crystal & symmetry & case & functional & remark & result \\
\hline
PtAu & P63/mmc & (10-10) surface, 14.5 Å film & LDA & doubtful: it includes the strain energy of another functional's geometry & surface energy per unit area 1.40 J/m2 \\
Mn$_{2}$PdAu$_{3}$ & Cmmm & neutral gold antisite on the palladium site, 36-atom cell, from the pure elements & r2SCAN+rVV10 & doubtful: it includes the strain energy of another functional's geometry & energy of formation 0.52 eV \\
Ca$_{2}$GeSiN$_{4}$ & I-4 & boron-on-silicon substitution, 1 in 4 & r2SCAN & - & total spin moment per cell 1 μB; highest spin magnetic moment among all atomic sites 0.126 μB \\
Ag$_{5}$SnSe$_{6}$ & C2/m & - & OFR2 & doubtful: it includes the strain energy of another functional's geometry & formation energy per atom -0.17 eV atom⁻¹ \\
Y$_{3}$Ir$_{2}$In$_{4}$ & P-6 & - & MS-B86bl & doubtful: it includes the strain energy of another functional's geometry & formation energy per atom -0.69 eV atom⁻¹ \\
SrCaNb$_{2}$O$_{6}$ & I-42m & bismuth-on-calcium substitution, 1 in 4 & r2SCAN & - & near-Fermi-level density of states (DOS, window half-width ≈ 0.4 eV) 0.323 states/eV per atom \\
cubic Pt$_{3}$Al & - & cadmium-on-aluminum substitution, 1 in 8 & HSE06 & - & energy of substitution 2.37 eV \\
Nb8Sn & I4/mmm & - & HSE06 & - & computed bandgap energy 0.00 eV \\
Hf$_{4}$AuC$_{2}$P & P-6m2 & (11-20) face, 8.3 Å film & optPBE-vdW & - & near-Fermi-level density of states (DOS, window half-width ≈ 0.2 eV) 0.323 states/eV per atom \\
vanadyl molybdate & P4/n & indium-on-vanadium substitution, 1 in 4 & mBJ & - & total spin moment per cell 2 μB; highest spin magnetic moment among all atomic sites 0.929 μB \\
W$_{2}$Mo$_{5}$ & I4/mmm & neutral vacancy on the molybdenum sublattice (next to 4 Mo and 4 W), 35-atom cell, W-rich & PBEsol & - & energy of formation 3.32 eV \\
RbTlS & P3m1 & (11-20) face, 10.7 Å film & r2SCAN+D3(BJ)-ATM & - & surface energy per unit area 0.32 J/m2 \\
FeNi$_{5}$Pt$_{8}$In$_{2}$ & Fmmm & - & HSE06 & doubtful: it includes the strain energy of another functional's geometry & mixing energy relative to Fe$_{3}$Pt$_{4}$In and Ni$_{3}$Pt$_{4}$In in the Pmmm structure -26.48 meV atom⁻¹ \\
Sr$_{5}$Ge$_{3}$ & I4/mcm & indium-on-germanium substitution (8-fold site), 1 in 12 & rev-vdW-DF2 & doubtful: it includes the strain energy of another functional's geometry & energy of substitution 0.55 eV \\
Pb$_{2}$CdSnSe$_{4}$ & R3m & (11-20) face, 8.4 Å film & SG4 & - & ionization potential 4.54 eV \\
Pt$_{2}$Ni$_{3}$Al$_{5}$ & P4/mmm & (101) face, 8.7 Å film & HSE06 & - & vacuum work function 4.21 eV \\